First-principles data

| crystal | space group | case | theory | remark | result |
|---|---|---|---|---|---|
| Sn₃Si₅C₄Ge₄ | No. 156 | neutral V_Ge center (site 4 of 4), pure-element reservoirs, 48-atom supercell | PET-OMat-S (machine-learned potential) | - | defect formation energy -1.5 eV |
| InGaAlN₃ | No. 4 | (100) surface, 9.8 Å thick layer | revPBE+D3(BJ) | - | calculated band gap 1.6 eV |
| In₄PAs₂Sb | No. 65 | - | r2SCAN | - | lattice constant a 8.223 Å; lattice constant b 11.51 Å; lattice constant c 4.001 Å; density 6.679 g/cm³; mean distance to the nearest neighbour 2.811 Å; mean distance from In to its 6 nearest neighbours 2.874 Å |
| carbon | - | Li_C center in a sheet, doped with 2.08% lithium | PBE | doubtful: the moment doesn't fit the electron count, so bands are partly filled on this k-mesh | net spin moment of the cell 2 μB; largest spin moment on one atom 0.205 μB |